Crystal; Symmetry; System; Theory; Remark; Result
4H-silicon carbide; -; Cl-H pair (Cl_C–Hᵢ), 4H, q = -1, point group C1 (approximately Cs); r2SCAN meta-GGA; -; "shortest H–Si bond length at the defect 1.492 Å; total spin magnetic moment 1 μ_B"
gaseous Ta(O)H2; -; name: dihydridooxotantalum; ωB97M-V//ωB97X-D3(BJ); "a ground state's spin is unsure; spin-contaminated"; energy of the optimised anion relative to the vertically formed anion -0.22 eV
Si3N4; P63/m; cleavage through a sheet of interstitial H in the (10-10) plane, β-Si3N4-type structure, 4.53 H per nm² or 1 per primitive cell of the plane, neutral cell, cut between atomic planes 1.24 Å apart, with Si outermost on both sides; r2SCAN meta-GGA; -; tensile stress across the cleavage plane when rigidly opened by 2.2 Å 2.41 GPa
SiCl₃ on Si-terminated tetragonal MoSi₂(112) with 16.9 preadsorbed F atoms per nm²; -; in-plane cell area 1.24 nm²; RPBE//rev-vdW-DF2; "the same calculation in rev-vdW-DF2 missed its lab check on clean surfaces; the surface itself rearranges; the layer rearranges into a higher form than its reference, and a lower one may exist; an adsorbed state may be short-lived; may include a further rebuilding of the surface"; E_ads − E_ads(clean surface), positive if weaker 2.40 eV
Al(acac)(CH3)2 adsorbed on Al-terminated θ-CuAl2(001); -; acac: acetylacetonate; rev-vdW-DF2; -; "nearest surface Al distance from adsorbate C 2.14 Å; nearest surface Al distance from adsorbate O 1.89 Å; r(Al–C) within the adsorbate 1.97 Å; d_max(C-C) within the adsorbate 1.53 Å; longest Al–O bond in the adsorbed species 1.92 Å; longest C–O bond in the adsorbed species 1.49 Å"
O2 adsorbed on dried amorphous SiO2, with strained, exposed Si and 1.4 free OH per nm²; -; coverage 0.69 per nm², intact; r2SCAN+rVV10; "one small patch, and a learned potential made the glass; the surface is metastable, as it has a lower form"; "minimum non-bonding O···O separation, adsorbate to surface 2.91 Å; largest change in O-O bond length on adsorption 0.001 Å"
hydroxylated α-Al₂O₃(0001) (15.3 bridging OH/nm²); -; "band of the rock of CH3 bonded to N (mixed with the bend of OH bonded to two Al; the 2nd highest in wavenumber of 3 such; 2 modes per cell) at the reacting site after the step O-H* + SiMe2(NMe2)2 → O-SiMe2(NMe2)* + HNMe2, in-plane cell area of 1.4 nm²"; DFT (PBEsol); "not checked against measurements; the product may have lower forms; rough, from few k-points"; integrated IR absorption intensity per cell, summed over both in-plane polarisations 42 km/mol
amorphous In-Ga-Zn-O (In:Ga:Zn = 2:1:1); -; "O atom (bonded to 3 In and 1 Zn; 3.40 Å from the defect) at an O vacancy (charge +2; the missing O was bonded to 1 In, 1 Ga and 2 Zn; nearest metals Zn at 1.9 Å, In at 2.4 Å, Zn at 2.8 Å, Ga at 2.8 Å and Ga at 3.6 Å)"; HSE06 on r2SCAN geometries; "such values missed their lab check; a learned potential made the glass; includes a lasting rearrangement of the glass"; ¹⁷O quadrupole coupling constant (C_Q) 2.38 MHz
gas-phase dissociation IrCp(CO)(OH2)⁻ (in loosely held pieces) → Ir(CO)(OH2) + Cp⁻; -; -; ωB97M-V//ωB97X-D3(BJ); not checked against measurements; reaction energy for dissociation at 0 K 2.28 eV
SrF₂(111); -; reaction Sr* + F* + SiH4(g) → SrH* + SiH3F(g) at a top Sr atom (originally bonded to 7 F), surface area of 1.29 nm² per cell; HSE06-D3(BJ)//r2SCAN+rVV10; not checked against measurements; ΔE_uptake of the ligand 1.30 eV
gaseous SiOClBr⁻; -; doublet, anion of: bromochlorooxosilicon; ωB97X-D3(BJ); -; "harm. freq. (mode 1/6, ascending) 131 1/cm; harm. freq. (mode 2/6, ascending) 196 1/cm; harm. freq. (mode 3/6, ascending) 269 1/cm; harm. freq. (mode 4/6, ascending) 365 1/cm; harm. freq. (mode 5/6, ascending) 439 1/cm; harm. freq. (mode 6/6, ascending) 1146 1/cm"
gallium nitride; -; Cr substituting for Ga, charge +1, spin 1, about C3v symmetry, nucleus: Cr with 4 N at 1.87 to 1.88 Å, part of the defect and with the most spin; r2SCAN on HSE06 geometries; not checked against measurements; ⁵³Cr quadrupole coupling constant -1.21 MHz
isolated neutral Ni–Ni diatomic system; -; lowest electronic state found, unrestricted calculation; scalar-relativistic r2SCAN; -; "number of unpaired electrons (nα − nβ) at r = 1.4 Å 2; number of unpaired electrons (nα − nβ) at r = 1.5 Å 2; number of unpaired electrons (nα − nβ) at r = 1.6 Å 2; number of unpaired electrons (nα − nβ) at r = 1.8 Å 2; number of unpaired electrons (nα − nβ) at r = 2 Å 2"
indium zinc oxide (amorphous, 5 In per 1 Zn); -; In atom (bonded to 4 O at 2.07 to 2.13 Å), quenched structure 2, no defects; HSE06 on r2SCAN geometries; "such values missed their lab check, which had only other elements; a learned potential made the glass"; ¹¹⁵In nuclear quadrupole coupling constant (C_Q) 141 MHz
LiTaO3; R3c; LiNbO3-type structure, in tension along [10-11], other stresses relaxed; r2SCAN meta-GGA; -; dilatation at 12.5% applied strain in tension 9.9 %
C penetration into Ir(100); -; C coverage 1.7 atoms/nm², from the most stable surface site to the most stable subsurface site up to 2.15 Å deep; RPBE + harmonic transition-state theory on rescaled rev-vdW-DF2 geometries and vibrations; the real surface reconstructs, unlike this one; "log₁₀(k/s⁻¹) at 200 °C -14.3; log₁₀(k/s⁻¹) at 300 °C -9.6; log₁₀(k/s⁻¹) at 400 °C -6.2"
indium zinc oxide (amorphous, 1 In per 5 Zn); -; O atom (bonded to 2 In and 2 Zn at 1.95 to 2.30 Å), quenched structure 1, no defects; r2SCAN meta-GGA; "such values missed their lab check; a learned potential made the glass"; "¹⁷O quadrupole coupling constant (C_Q) 2.53 MHz; electric field gradient asymmetry parameter 0.89"
gas-phase reaction Lu(NEt2)3 → Lu(NHEt)(NEt2)2 + C2H4; -; -; r2SCAN-D4//PBE0-D3(BJ); not checked against measurements; ΔH_rxn at 298 K 89.8 kJ mol⁻¹
zinc oxide; -; Mg-vacancy pair (Mg_Zn–V_Zn), charge 0, spin 1, about C1 symmetry, nucleus: Zn with 4 O at 1.93 to 2.01 Å, 2.01 Å from the atom with the most spin; PBEsol on HSE06 geometries; the isotropic part lacks core polarization; "a_iso(⁶⁷Zn) -7.24 MHz; axial component (A∥ − A_iso)/2 of the ⁶⁷Zn hyperfine tensor 1.13 MHz"
the gas-phase dissociation SiCl3(NHMe) → SiCl3 + NHMe; -; -; PBE0-D3(BJ)//ωB97X-D3(BJ); not checked against measurements; 0 K bond dissociation energy 4.22 eV
HfO₂ in the polar orthorhombic Pca2_1 structure with La replacing 6.25% and Al replacing 6.25% of the cations, charge-balanced by vacancies on 3.12% of the O sites; -; unstressed, disorder represented by a single Hf₂₈La₂Al₂O₆₂ quasirandom cell; HSE06 on r2SCAN+rVV10 geometries; "not checked against measurements; the polar phase is strongly distorted"; calculated energy gap (counting any defect levels) 5.3 eV
lead sulfide; Fm3̄m; (110) cleavage, separated between two adjacent mixed Pb–S layers, originally 2.11 Å apart; r2SCAN meta-GGA; -; "rigid decohesion energy at an opening of 1.05 Å 0.632 J/m²; rigid decohesion energy at an opening of 1.4 Å 0.829 J/m²; rigid decohesion energy at an opening of 1.9 Å 1.018 J/m²; rigid decohesion energy at an opening of 2.6 Å 1.158 J/m²; rigid decohesion energy at an opening of 3.6 Å 1.231 J/m²; decohesion energy for complete rigid separation 1.263 J/m²"
TiN(111) slab capped by a complete O plane in place of the next N plane, with one O–H bond per three capping O atoms; -; Ga atom (bonded to 3 C, and to O of the surface) of intact adsorbed GaMe3, surface coverage 1.08 nm⁻²; r2SCAN ΔSCF on r2SCAN+rVV10 geometries; "not checked against measurements; an idealized termination; the hole is probably overscreened in this small cell"; "core-level Ga 2p3/2 binding-energy shift (relative to Ga bonded to 3 C in gaseous GaMe3, after adding the adsorbate-free surface's work function) -2.88 eV; final-state (screening) part of the Ga 2p3/2 shift (relative to Ga bonded to 3 C in gaseous GaMe3, after adding the adsorbate-free surface's work function) -1.69 eV"
attack of aqueous F⁻, accompanied by NH₄⁺, on SiO₂ (modeled by the Si(OH)F₂-OSiH₃ cluster) with rupture of the Si–O bond; -; explicit solvation by 3 extra waters, 1 molar etchant in preassociated form, associative channel; LC-ωPBE-D3(BJ)/SMD//B3LYP-D4; this method missed its lab check; "Int3 adduct free energy vs. free reactants (25 °C) 33.5 kJ mol⁻¹; Gibbs free energy change from the separated reactants to the product complex at 25 °C -1.9 kJ mol⁻¹"